| formula | symmetry | functional | range-separation parameter μ [Å⁻¹] |
|---|---|---|---|
| rhombohedral NaInS$_2$ | #166 | a fit to the RPA's screening (on r²SCAN's bands) | 1.24 |